Relaxed structures from a DFT study of these cases:
- C on O's site with added H near the interface of amorphous Al2O3 on amorphous InGa3Zn2O8
- C on O's site near the interface of amorphous Al2O3 on amorphous InGa3Zn2O8

They can include metastable forms and reference structures, such as a clean host or a free molecule. Learned potentials proposed many of the starting structures, and made any amorphous part.

A periodic cell (Al52CGa30HIn10O157Zn20, charge +3), relaxed in r2SCAN:
271
Lattice="11 0 0 0 11 0 0 0 25.3497" pbc="T T T"
Ga 8.482 3.694 0.062
In 2.565 3.863 0.242
O 7.913 9.385 0.162
O 0.375 9.954 0.257
Zn 7.486 0.31 0.752
Zn 3.673 0.783 0.754
Ga 9.633 9.185 0.854
Ga 5.775 5.211 0.957
O 6.448 6.965 0.977
O 9 5.289 1.098
Ga 3.252 7.232 1.111
O 5.849 3.233 1.218
O 3.817 5.406 1.218
In 10.943 6.209 1.249
O 1.473 7.755 1.341
O 9.152 2.685 1.485
Zn 0.116 2.925 1.587
O 0.46 1.018 1.699
O 3 2.465 1.77
Zn 1.462 9.888 1.909
O 3.324 10.242 1.857
O 8.977 10.564 2.116
O 9.789 7.832 2.245
Zn 8.107 6.627 2.305
O 6.374 0.547 2.365
O 0.644 4.559 2.467
Ga 6.14 2.31 2.744
O 4.005 7.76 2.728
Zn 8.974 3.957 2.849
Ga 10.283 0.471 3.038
O 5.926 5.407 2.982
Zn 4.165 4.629 3.16
O 7.265 7.984 3.434
Ga 2.782 2.107 3.546
Ga 5.633 7.203 3.462
In 7.251 10.017 3.522
O 0.314 9.887 3.575
Ga 3.852 10.059 3.577
O 4.633 2.725 3.892
O 7.452 2.888 3.932
Ga 10.516 8.173 3.898
O 8.958 5.453 3.996
O 10.052 1.855 4.246
Ga 1.159 4.87 4.197
O 0.795 6.82 4.155
Zn 2.686 7.279 4.183
O 2.8 0.474 4.269
O 5.389 9.833 4.506
O 3.034 5.343 4.583
O 1.721 3.05 4.703
O 8.568 10.796 4.942
O 2.907 8.994 4.996
Ga 8.29 1.631 5.086
Zn 1.489 10.37 5.13
O 5.081 7.257 5.269
In 7.842 4.627 5.434
Ga 5.301 2.661 5.639
O 9.865 8.106 5.605
Zn 10.759 2.791 5.822
O 6.54 1.332 5.937
O 5.921 4.348 6.042
O 0.405 4.73 5.968
Ga 4.515 8.877 6.041
Zn 4.514 5.7 6.097
H 7.146 7.116 6.129
Zn 10.936 6.586 6.191
O 8.77 2.933 6.426
In 9.128 9.773 6.717
O 0.474 10.3 6.719
O 3.891 2.489 6.805
In 2.264 3.867 6.777
O 4.439 10.489 7.035
C 7.334 6.784 7.169
O 7.096 9.382 7.218
Ga 6.219 10.959 7.168
O 8.312 6.005 7.298
O 1.321 7.099 7.444
O 0.838 2.433 7.5
O 3.679 5.153 7.751
O 4.195 8.091 7.846
Ga 0.765 8.758 7.837
Zn 1.402 0.565 7.853
O 8.928 0.444 8.078
In 7.947 2.345 8.426
Ga 4.364 1.865 8.472
O 10.009 8.839 8.457
O 6.092 1.217 8.601
Zn 2.873 6.817 8.711
In 6.189 7.903 8.833
Ga 3.819 9.816 8.766
O 3.074 0.712 8.94
O 6.941 4.198 8.896
O 1.952 9.537 8.94
Ga 5.188 4.725 9.027
Ga 0.234 2.782 9.279
O 9.509 3.359 9.485
Zn 8.565 5.229 9.458
O 4.38 3.21 9.721
O 5.453 9.707 9.712
Ga 9.505 0.021 9.815
O 0.18 0.933 9.778
O 1.581 3.955 9.765
O 4.895 6.308 9.905
O 7.804 7.179 10.022
Ga 9.485 7.933 9.97
O 10.199 6.254 10.081
Zn 1.835 0.059 10.427
O 8.125 1.095 10.55
Zn 6.266 0.272 10.559
O 2.246 6.915 10.656
Ga 2.961 3.308 10.895
O 9.712 9.523 10.981
In 0.739 5.434 11.153
O 3 9.815 11.284
O 2.379 1.708 11.543
In 9.116 2.605 11.712
Ga 4.29 6.423 11.712
Zn 7.688 6.336 11.868
Ga 2.174 8.344 11.922
O 5.269 1.058 12.037
O 10.955 3.568 11.979
O 3.492 4.679 12.018
O 8.16 4.495 12.102
O 5.941 7.015 12.36
Zn 3.681 0.132 12.551
O 10.248 1.05 12.805
Ga 1.036 1.452 12.839
Ga 9.797 9.134 12.849
O 8.417 7.892 12.944
O 0.566 8.314 12.922
O 3.419 7.494 13.013
O 0.676 5.642 13.246
Ga 6.152 1.871 13.399
Ga 6.652 8.309 13.53
O 1.949 10.968 13.498
O 8.004 2.125 13.603
O 5.976 3.691 13.638
Al 0.137 4.057 13.779
Al 7.811 4.097 13.82
Zn 4.112 4.171 13.757
O 6.523 10.102 13.774
O 1.344 2.778 14.006
Al 0.719 7.061 14.234
O 9.724 10.036 14.437
O 9.533 4.02 14.546
Ga 9.429 0.954 14.597
O 7.498 5.62 14.768
Al 3.735 7.505 14.85
O 4.212 5.717 15.015
O 5.511 1.388 15.117
O 5.794 7.631 15.099
O 3.41 9.31 15.094
Al 2.03 10.451 15.166
O 2.08 6.815 15.273
O 10.339 7.283 15.263
Al 6.473 10.879 15.332
O 3.299 3.441 15.497
Al 5.888 5.802 15.634
Al 8.794 6.493 15.709
Al 1.502 2.508 15.8
O 8.079 0.385 15.912
O 10.571 1.906 15.861
O 0.823 4.288 15.86
Al 2.526 5.137 15.851
Al 9.989 8.984 15.914
O 2.326 0.947 16.03
O 8.322 8.223 16.092
O 0.705 9.63 16.059
Al 4.81 2.722 16.168
Al 9.902 3.591 16.365
O 5.87 4.134 16.48
O 5.786 9.816 16.537
Al 6.657 8.23 16.732
Al 4.121 9.357 16.734
O 8.195 2.876 16.937
O 9.082 5.196 16.911
O 4.106 7.638 16.988
O 6.773 6.378 17.178
Al 7.415 4.42 17.347
Al 8.085 1.223 17.483
O 2.655 5.304 17.593
O 4.388 1.938 17.654
O 2.964 10.179 17.652
O 1.637 2.561 17.762
Al 1.202 9.595 17.798
Al 2.764 1.009 17.905
O 10.423 3.473 18.224
Al 2.973 6.966 18.156
O 10.314 9.103 18.188
O 6.654 0.63 18.348
O 1.506 7.932 18.278
Al 1.342 4.315 18.381
O 9.474 0.816 18.511
O 6.99 8.551 18.455
O 1.022 0.207 18.598
Al 0.039 1.804 18.566
O 0.275 5.688 18.77
Al 7.387 6.851 18.918
Al 9.59 5.026 19.018
Al 10.874 7.427 19.032
O 7.645 4.728 19.085
O 9.124 6.83 19.118
Al 5.221 1.548 19.189
Al 6.517 10.065 19.364
Al 9.582 10.25 19.389
O 3.501 0.911 19.677
O 4.897 9.316 19.713
O 3.643 6.787 19.76
O 2.156 4.177 20.04
O 6.034 2.894 20.14
O 6.131 6.434 20.099
O 0.631 1.895 20.274
O 8.074 10.044 20.271
Al 1.171 0.138 20.486
Al 6.291 4.688 20.488
O 5.795 0.43 20.623
O 2.289 9.708 20.648
Al 5.064 7.801 20.682
Al 3.964 10.473 20.705
O 9.864 4.686 20.791
Al 3.133 5.479 20.797
O 0.287 7.494 20.763
O 10.6 10.347 20.794
Al 1.557 2.99 21.23
Al 6.633 1.764 21.45
O 4.569 4.664 21.471
Al 0.257 5.767 21.539
Al 1.895 8.112 21.567
O 6.389 8.468 21.753
O 8.341 2.161 21.911
O 1.999 6.242 21.878
Al 7.759 9.467 21.922
Al 8.886 3.91 22.038
O 7.315 4.789 22.009
O 3.771 8.081 21.978
O 2.927 2.376 22.217
O 1.201 0.38 22.307
O 0.754 4.014 22.356
Al 4.317 3.362 22.638
Al 10.812 10.155 22.587
O 4.101 10.849 22.563
O 9.301 9.013 22.706
O 5.778 2.397 22.858
O 7.23 10.963 22.921
Al 2.682 0.796 23.061
O 10.358 5.995 23.057
O 1.001 8.816 23.083
Al 8.541 1.193 23.434
Al 6.78 5.7 23.443
Al 9.536 7.44 23.525
Al 4.348 7.859 23.594
Al 5.532 10.705 23.639
O 9.402 3.717 23.776
O 10.105 0.461 23.862
Al 0.104 4.317 23.929
O 5.271 6.42 23.851
O 7.859 7.03 23.924
O 5.493 9.062 24.326
O 4.201 3.474 24.402
O 2.265 0.69 24.743
O 7.662 1.876 24.834
Al 5.856 2.596 24.754
O 6.812 4.436 24.752
O 2.988 7.938 24.755
Al 1.169 8.411 24.826
O 5.291 0.841 24.999
O 0.627 2.763 24.994
O 10.403 7.754 25.044
Al 6.83 8.066 24.995
Al 0.511 0.856 25.142
O 1.094 5.279 25.077

A periodic cell (Al52CGa30HIn10O157Zn20, charge +4, net moment 1 μB), relaxed in r2SCAN:
271
Lattice="11 0 0 0 11 0 0 0 25.3497" pbc="T T T"
Ga 8.438 3.757 0.111
In 2.578 3.868 0.319
O 7.865 9.377 0.272
O 0.361 9.896 0.286
Zn 3.643 0.729 0.744
Zn 7.55 0.356 0.772
O 5.691 7.123 0.784
Ga 9.621 9.134 0.904
Ga 5.707 5.221 0.963
Ga 3.477 7.276 1.064
O 5.827 3.228 1.214
O 8.964 5.325 1.178
In 10.98 6.186 1.241
O 3.758 5.352 1.325
O 1.559 7.696 1.295
O 9.168 2.688 1.451
Zn 0.135 2.874 1.606
O 0.47 0.982 1.718
O 2.988 2.385 1.756
O 3.35 10.168 1.832
Zn 1.502 9.731 1.911
O 9.025 10.545 2.144
O 9.87 7.806 2.302
O 6.415 0.548 2.363
O 0.673 4.524 2.457
Zn 8.294 6.485 2.619
Ga 6.149 2.304 2.732
O 3.964 7.768 2.815
Zn 9.029 3.81 2.941
O 6.008 5.458 2.907
Ga 10.343 0.424 3.079
Zn 4.233 4.655 3.222
O 7.26 7.979 3.19
Ga 5.633 7.238 3.438
Ga 2.82 2.066 3.538
In 7.302 10.005 3.495
O 0.4 9.871 3.611
Ga 3.886 9.966 3.551
O 4.654 2.74 3.884
O 7.463 2.866 3.941
Ga 10.61 8.176 3.942
O 9.054 5.335 4.096
O 10.056 1.867 4.222
Ga 1.192 4.823 4.196
O 0.824 6.772 4.182
Zn 2.692 7.241 4.24
O 2.901 0.431 4.259
O 5.448 9.752 4.462
O 3.07 5.307 4.647
O 1.744 3.003 4.688
O 8.624 10.767 4.932
O 2.959 8.957 5.044
Ga 8.301 1.594 5.088
Zn 1.595 10.38 5.173
O 5.196 7.226 5.275
In 7.886 4.571 5.534
Ga 5.318 2.63 5.634
O 9.885 8.07 5.617
Zn 10.8 2.748 5.829
O 6.556 1.294 5.917
O 5.942 4.318 6.036
O 0.44 4.69 5.971
Ga 4.588 8.847 6.04
Zn 4.564 5.703 6.123
H 7.211 7.103 6.147
Zn 10.963 6.543 6.21
O 8.805 2.869 6.444
In 9.165 9.752 6.722
O 0.516 10.284 6.718
O 3.914 2.469 6.805
In 2.299 3.857 6.781
O 4.478 10.471 7.021
C 7.391 6.774 7.188
O 7.126 9.36 7.205
Ga 6.254 10.94 7.179
O 8.365 5.987 7.323
O 0.869 2.418 7.511
O 1.351 7.079 7.454
O 3.721 5.137 7.76
O 4.248 8.071 7.836
Ga 0.808 8.745 7.842
Zn 1.418 0.552 7.878
O 8.954 0.419 8.077
In 7.971 2.316 8.441
Ga 4.392 1.857 8.475
O 10.052 8.842 8.466
O 6.118 1.203 8.598
Zn 2.922 6.811 8.696
Ga 3.851 9.808 8.749
In 6.225 7.888 8.845
O 3.108 0.701 8.95
O 6.977 4.185 8.884
O 1.994 9.522 8.95
Ga 5.228 4.713 9.031
Ga 0.262 2.784 9.294
O 9.527 3.344 9.476
Zn 8.603 5.214 9.473
O 4.424 3.198 9.729
O 1.626 3.962 9.736
O 5.477 9.694 9.708
Ga 9.54 0 9.807
O 0.21 0.927 9.782
O 4.937 6.299 9.901
O 7.845 7.165 10.028
Ga 9.521 7.925 9.97
O 10.248 6.253 10.061
Zn 1.872 0.079 10.449
O 8.143 1.069 10.54
Zn 6.276 0.253 10.57
O 2.316 6.944 10.657
Ga 2.998 3.318 10.883
O 9.735 9.516 10.985
In 0.815 5.465 11.105
O 3.022 9.839 11.315
O 2.389 1.747 11.569
In 9.097 2.592 11.685
Ga 4.29 6.448 11.697
O 10.959 3.568 11.871
Zn 7.691 6.345 11.873
Ga 2.196 8.37 11.941
O 5.279 1.074 12.025
O 3.48 4.704 12.008
O 8.198 4.507 12.103
O 5.944 7.039 12.343
Zn 3.699 0.153 12.579
O 10.265 1.117 12.828
Ga 9.804 9.13 12.848
Ga 1.057 1.516 12.873
O 0.584 8.327 12.928
O 3.425 7.499 13.027
O 8.423 7.895 12.954
O 0.638 5.655 13.209
Ga 6.15 1.901 13.384
O 1.95 0.024 13.507
Ga 6.652 8.327 13.519
O 8.004 2.156 13.6
O 5.976 3.722 13.61
Al 0.042 4.067 13.602
Zn 4.114 4.209 13.748
Al 7.813 4.11 13.815
O 6.525 10.121 13.756
O 1.265 2.884 14.049
Al 0.719 7.057 14.225
O 9.727 10.056 14.421
Ga 9.434 0.974 14.6
O 9.559 4.055 14.55
O 7.505 5.632 14.758
Al 3.733 7.521 14.86
O 4.22 5.736 15.022
O 5.51 1.408 15.096
O 5.8 7.65 15.088
O 3.395 9.337 15.081
Al 2.019 10.481 15.164
O 2.074 6.795 15.267
O 10.345 7.297 15.261
Al 6.477 10.9 15.313
O 3.294 3.458 15.48
Al 5.897 5.822 15.622
Al 8.796 6.509 15.697
Al 1.466 2.527 15.834
O 8.081 0.403 15.902
O 10.563 1.922 15.876
Al 2.562 5.144 15.88
Al 9.983 9.005 15.896
O 2.319 0.976 16.024
Al 4.808 2.74 16.149
O 8.324 8.237 16.086
O 0.697 9.658 16.057
O 0.864 4.289 16.159
Al 9.905 3.607 16.379
O 5.871 4.15 16.459
O 5.788 9.841 16.52
Al 6.655 8.251 16.721
Al 4.119 9.403 16.714
O 8.188 2.894 16.93
O 9.075 5.216 16.913
O 4.096 7.681 16.955
O 6.764 6.398 17.17
Al 7.404 4.435 17.338
Al 8.081 1.238 17.477
O 4.394 1.964 17.639
O 2.71 5.335 17.621
O 2.956 10.21 17.645
O 1.621 2.519 17.808
Al 1.2 9.626 17.79
Al 2.771 1.039 17.911
Al 2.98 7.008 18.129
O 10.389 3.47 18.245
Al 1.274 4.334 18.22
O 10.289 9.1 18.16
O 6.649 0.645 18.339
O 1.496 7.955 18.262
O 6.98 8.566 18.45
O 9.459 0.814 18.514
O 0.987 0.194 18.634
Al 0.023 1.808 18.589
O 0.235 5.716 18.718
Al 7.366 6.861 18.916
Al 10.84 7.434 18.907
Al 9.561 5.02 19.01
O 7.628 4.764 19.074
Al 5.232 1.58 19.176
O 9.113 6.852 19.154
Al 6.506 10.084 19.357
Al 9.561 10.245 19.379
O 3.511 0.957 19.661
O 3.634 6.832 19.735
O 4.879 9.347 19.701
O 2.04 4.199 19.984
O 6.051 2.916 20.132
O 6.104 6.448 20.092
O 0.566 1.881 20.315
O 8.059 10.061 20.272
Al 1.112 0.137 20.508
Al 6.259 4.707 20.489
O 5.792 0.458 20.621
O 2.281 9.762 20.64
Al 3.077 5.47 20.659
O 0.285 7.51 20.718
Al 5.041 7.821 20.666
Al 3.968 10.531 20.684
O 9.839 4.637 20.766
O 10.582 10.254 20.802
Al 1.51 3.02 21.199
O 4.466 4.63 21.378
Al 6.621 1.796 21.461
Al 0.123 5.701 21.575
Al 1.928 8.239 21.594
O 1.851 6.333 21.675
O 6.361 8.489 21.731
O 8.321 2.208 21.948
O 3.724 8.114 21.95
Al 7.714 9.501 21.924
O 7.281 4.824 22.022
Al 8.854 3.971 22.083
O 2.851 2.404 22.233
O 1.135 0.367 22.325
O 0.735 4.066 22.372
O 4.063 10.896 22.528
Al 4.26 3.395 22.634
Al 10.756 10.147 22.624
O 9.234 9.023 22.744
O 7.2 0.003 22.918
O 5.736 2.44 22.853
O 10.1 6.058 22.928
Al 2.628 0.802 23.057
O 0.971 8.805 23.081
Al 6.717 5.745 23.441
Al 8.515 1.225 23.458
Al 4.348 7.846 23.541
O 5.126 6.318 23.55
Al 9.394 7.46 23.595
Al 5.487 10.749 23.607
O 9.395 3.712 23.825
O 10.058 0.437 23.902
Al 0.138 4.065 24
O 7.722 7.079 24.081
O 5.454 9.098 24.247
O 4.165 3.497 24.407
O 2.244 0.587 24.734
O 2.995 7.906 24.701
O 7.62 1.912 24.846
Al 5.804 2.594 24.759
O 6.784 4.525 24.798
Al 1.183 8.366 24.831
O 5.243 0.855 24.979
O 0.652 2.644 25.003
O 1.033 5.188 25.042
O 10.38 7.718 25.056
Al 6.698 8.162 25.097
Al 0.509 0.763 25.188

A periodic cell (Al52CGa30HIn10O157Zn20, net moment 1 μB), relaxed in r2SCAN:
271
Lattice="11 0 0 0 11 0 0 0 25.3497" pbc="T T T"
Ga 8.382 3.855 0.201
O 7.888 9.387 0.227
O 0.292 9.895 0.257
In 2.551 3.93 0.455
Zn 7.64 0.371 0.729
Zn 3.615 0.709 0.701
O 5.727 7.197 0.822
Ga 9.606 9.069 0.917
Ga 5.589 5.24 0.998
Ga 3.386 7.348 1.038
O 8.951 5.413 1.127
O 3.729 5.501 1.144
O 5.839 3.213 1.228
In 10.966 6.167 1.202
O 1.491 7.72 1.185
O 9.062 2.735 1.529
O 0.419 0.957 1.738
O 3.043 2.325 1.707
Zn 0.02 2.848 1.673
O 3.304 10.125 1.727
Zn 1.458 9.731 1.881
O 9.031 10.533 2.12
O 6.363 0.426 2.196
O 0.822 4.481 2.299
O 9.889 7.761 2.313
Ga 6.077 2.152 2.674
Zn 8.298 6.359 2.738
O 6.065 5.514 2.841
O 3.919 7.849 2.776
Ga 10.341 0.352 3.131
Zn 8.859 3.547 3.212
O 7.313 7.968 3.202
Ga 5.63 7.32 3.259
In 7.32 10.004 3.436
Ga 2.904 2.053 3.499
Ga 3.835 9.866 3.459
O 0.416 9.813 3.601
O 4.722 2.608 3.944
O 1.088 6.763 3.905
Ga 10.779 8.034 3.927
O 7.337 2.504 4.009
Ga 1.319 4.857 4.045
O 2.874 0.371 4.134
Zn 4.895 4.697 4.103
O 10.042 1.852 4.211
O 8.961 5.158 4.165
O 5.444 9.812 4.328
Zn 2.932 7.15 4.512
O 1.748 2.95 4.562
O 3.131 5.172 4.678
O 8.707 10.675 4.892
O 5.013 7.206 5.093
O 3.032 8.99 5.117
Zn 1.63 10.348 5.147
Ga 8.371 1.492 5.226
Ga 5.613 2.511 5.628
O 10.069 7.934 5.605
Zn 10.954 2.828 5.727
O 6.085 4.354 5.744
O 0.612 4.723 5.814
In 8.137 4.793 6.033
Ga 4.803 8.946 5.963
O 6.752 1.194 6.239
O 8.959 2.76 6.517
In 2.595 4.032 6.5
Zn 5.623 6.229 6.645
Zn 10.831 6.311 6.597
In 9.141 9.505 6.589
O 4.105 2.532 6.729
O 6.89 8.943 6.654
O 0.501 10.285 6.681
O 4.694 10.52 7.047
H 8.049 7.295 7.338
C 7.005 7.602 7.327
O 1.039 2.523 7.424
O 9.297 5.608 7.458
O 1.386 7.073 7.468
Ga 6.471 10.774 7.595
Zn 1.412 0.629 7.73
O 4 5.263 7.652
Ga 0.831 8.75 7.791
O 4.231 8.12 7.886
O 8.42 10.969 8.072
Ga 4.388 1.843 8.387
In 7.957 2.331 8.424
O 10.067 8.877 8.486
O 7 4.243 8.642
Zn 2.966 6.791 8.608
Ga 3.859 9.813 8.639
O 3.089 0.68 8.839
O 6.103 1.292 8.774
Ga 5.241 4.663 8.973
O 1.999 9.482 8.95
Ga 0.283 2.803 9.121
Zn 8.82 5.246 9.275
In 6.159 7.79 9.305
O 0.114 0.862 9.546
O 9.556 3.304 9.521
O 5.63 9.842 9.563
O 4.383 3.18 9.687
Ga 9.474 10.873 9.726
O 1.588 3.936 9.81
O 4.977 6.162 10.02
Ga 9.598 7.871 9.984
O 10.44 6.288 10.146
O 7.975 6.995 10.131
Zn 1.814 0.005 10.303
O 8.211 1.072 10.509
Zn 6.294 0.4 10.612
O 2.432 6.9 10.737
Ga 2.982 3.253 10.858
O 9.71 9.467 11.017
In 0.883 5.396 11.232
O 3.02 9.828 11.289
O 2.337 1.649 11.48
In 9.169 2.607 11.674
Ga 4.207 6.406 11.732
Zn 7.71 6.278 11.936
Ga 2.207 8.367 11.958
O 5.254 1.104 12.082
O 10.983 3.565 12.068
O 3.441 4.621 12.051
O 8.146 4.435 12.152
O 5.927 7.128 12.259
Zn 3.638 0.183 12.514
O 10.243 1.042 12.821
Ga 1.023 1.473 12.816
Ga 9.794 9.103 12.879
O 8.416 7.856 13.043
O 0.59 8.32 12.967
O 3.417 7.501 13.092
O 0.724 5.643 13.324
Ga 6.156 1.87 13.45
Ga 6.637 8.322 13.525
O 1.943 10.993 13.511
O 8.006 2.108 13.643
O 5.966 3.687 13.705
Al 0.161 4.059 13.841
Zn 4.088 4.143 13.775
O 6.527 10.116 13.791
Al 7.82 4.059 13.854
O 1.366 2.755 14.03
Al 0.738 7.08 14.284
O 9.708 10.027 14.465
Ga 9.426 0.944 14.601
O 9.536 4.03 14.585
O 7.487 5.611 14.773
Al 3.737 7.523 14.902
O 4.195 5.716 15.031
O 5.776 7.627 15.095
O 3.41 9.332 15.143
O 5.507 1.383 15.164
Al 2.038 10.475 15.169
O 2.082 6.84 15.349
O 10.345 7.296 15.305
Al 6.471 10.874 15.355
O 3.297 3.442 15.525
Al 5.877 5.799 15.63
Al 8.784 6.507 15.698
Al 1.502 2.514 15.816
O 0.831 4.295 15.85
O 8.073 0.384 15.935
O 10.559 1.913 15.882
Al 2.529 5.144 15.867
Al 9.98 8.999 15.966
O 2.33 0.961 16.056
O 8.304 8.22 16.113
O 0.71 9.659 16.055
Al 4.804 2.726 16.193
Al 9.863 3.588 16.376
O 5.847 4.144 16.498
O 5.779 9.807 16.546
Al 6.64 8.223 16.751
Al 4.114 9.377 16.787
O 9.041 5.207 16.915
O 8.156 2.893 16.953
O 4.095 7.653 17.018
O 6.729 6.387 17.181
Al 7.377 4.443 17.367
Al 8.044 1.236 17.493
O 2.65 5.301 17.613
O 4.376 1.972 17.688
O 2.954 10.217 17.683
O 1.624 2.589 17.771
Al 1.203 9.638 17.79
Al 2.757 1.046 17.932
O 10.273 9.138 18.119
O 10.405 3.493 18.195
Al 2.929 6.976 18.155
O 1.481 7.972 18.249
O 6.614 0.639 18.339
Al 1.285 4.348 18.369
O 9.448 0.844 18.495
Al 0.008 1.828 18.544
O 6.939 8.551 18.48
O 0.982 0.238 18.586
O 0.216 5.746 18.598
Al 7.341 6.848 18.943
Al 9.557 5.074 18.96
Al 10.84 7.452 18.971
O 7.606 4.796 19.088
O 9.087 6.88 19.094
Al 5.215 1.579 19.228
Al 6.47 10.079 19.396
Al 9.552 10.275 19.356
O 4.812 9.368 19.646
O 3.47 0.959 19.693
O 3.55 6.81 19.779
O 6.049 2.926 20.142
O 1.998 4.255 20.076
O 6.05 6.452 20.097
O 8.057 10.11 20.235
O 0.573 1.922 20.253
Al 1.098 0.173 20.482
Al 6.236 4.713 20.539
O 5.792 0.474 20.628
Al 5.001 7.848 20.64
O 2.205 9.752 20.598
O 9.886 4.705 20.678
O 0.279 7.508 20.689
Al 3.884 10.49 20.689
Al 3.042 5.512 20.836
O 10.546 10.348 20.777
Al 1.424 3.038 21.254
O 4.468 4.626 21.415
Al 6.657 1.822 21.494
Al 0.144 5.831 21.548
Al 1.828 8.161 21.539
O 6.348 8.605 21.604
O 1.898 6.266 21.937
O 3.695 8.198 21.898
Al 7.706 9.589 21.9
O 8.341 2.355 21.952
O 7.279 4.896 22.038
Al 8.961 4.221 22.141
O 1.12 0.422 22.279
O 2.797 2.455 22.264
O 0.537 4.003 22.391
O 4.025 10.93 22.5
Al 10.729 10.192 22.593
Al 4.228 3.411 22.686
O 9.199 9.068 22.714
O 9.867 6.031 22.77
O 7.2 0.119 22.852
O 5.717 2.475 22.854
O 0.92 8.842 23.036
Al 2.595 0.829 23.057
Al 8.552 1.389 23.452
Al 6.664 5.774 23.463
O 5.094 6.406 23.494
Al 9.331 7.48 23.537
Al 4.301 7.925 23.506
Al 5.48 10.814 23.558
O 10.045 0.491 23.867
O 9.355 3.732 23.915
O 7.668 7.125 24.039
Al 0.121 3.957 24.064
O 5.478 9.148 24.17
O 4.119 3.499 24.445
O 2.186 0.546 24.708
O 2.974 8.035 24.66
Al 5.776 2.619 24.785
O 6.712 4.572 24.822
Al 1.141 8.396 24.779
O 5.187 0.889 24.918
O 7.598 1.939 24.852
O 0.996 5.168 24.983
O 10.35 7.699 24.975
O 0.606 2.591 25.07
Al 6.681 8.202 25.087
Al 0.473 0.748 25.218
